AgPt6Zr in P4/mmm, no. 123
functional: SCAN+rVV10
density of states within about 0.4 eV of the Fermi level: 0.721 states/eV per atom

CuAg3Pd12 in P4/mmm, no. 123, neutral palladium vacancy defect (site 2 of 5), 32-atom supercell
functional: r2SCAN
density of states within about 0.4 eV of the Fermi level: 0.921 states/eV per atom

Co2ZrY in P4/mmm, no. 123
functional: WC
density of states within about 0.4 eV of the Fermi level: 0.747 states/eV per atom
spin polarisation near the Fermi level: 3.36 %
largest spin moment on one atom: 0.855 μB

Fr2KCdF6 in I4/m, S substituting for F (site 1 of 2), 1 in 18
functional: PBEsol
remark: doubtful: the average over energy may be far from the value at the Fermi level itself, and can even change the other way
density of states within about 0.4 eV of the Fermi level: 0.597 states/eV per atom

Hf5ZrN6 in Cm
functional: PBEsol
density of states within about 0.4 eV of the Fermi level: 0.240 states/eV per atom

Al3AgCo in P3m1, no. 156, iron replacing aluminum (9-fold site), 1-in-27 replacement
functional: SOGGA
density of states within about 0.4 eV of the Fermi level: 0.349 states/eV per atom
spin polarisation near the Fermi level: -7.44 %
net spin moment of the cell: 3.728 μB
largest spin moment on one atom: 2.803 μB

Fe3Al (triiron aluminide) in Fm-3m, no. 225, platinum replacing iron (next to 4 Al and 4 Fe), x_Pt = 16.7%
functional: r2SCAN
density of states within about 0.4 eV of the Fermi level: 0.627 states/eV per atom
spin polarisation near the Fermi level: -44.16 %
net spin moment of the cell: 12.45 μB
largest spin moment on one atom: 2.816 μB

CoCeSi2 in Cmcm, no. 63
functional: r²SCAN+SOC
density of states within about 0.4 eV of the Fermi level: 1.208 states/eV per atom

ordered LaPtSb0.5P0.5 in P3m1, no. 156, neutral antimony-on-phosphorus antisite defect, 24-atom supercell
functional: HSE06
density of states within about 0.4 eV of the Fermi level: 0.272 states/eV per atom

In3Sc2 in P4/m, no. 83, neutral indium vacancy defect (next to 4 In and 8 Sc), 30-atom supercell
functional: TM
density of states within about 0.4 eV of the Fermi level: 0.753 states/eV per atom

Ga2Cu2ScMg in P-3m1, no. 164, neutral magnesium-on-copper antisite defect, 36-atom supercell
functional: r2SCAN
density of states within about 0.4 eV of the Fermi level: 0.379 states/eV per atom

La2Pd5Pt3Al6 in Pm
functional: AM05
density of states within about 0.4 eV of the Fermi level: 0.481 states/eV per atom

beta-tungsten diphosphide, cadmium replacing tungsten, 1-in-12 replacement
functional: PBEsol
density of states within about 0.4 eV of the Fermi level: 0.231 states/eV per atom

Co7Hf4Ge6 in Im-3m, no. 229, titanium replacing hafnium, 1-in-8 replacement
functional: HSE06
density of states within about 0.4 eV of the Fermi level: 0.441 states/eV per atom

AlTi2C MAX phase in P63/mmc, no. 194, silicon replacing carbon, 1-in-8 replacement
functional: BEEF-vdW
density of states within about 0.4 eV of the Fermi level: 0.449 states/eV per atom

Zn (zinc metal) in R-3m, no. 166
functional: r²SCAN+SOC
density of states within about 0.4 eV of the Fermi level: 0.243 states/eV per atom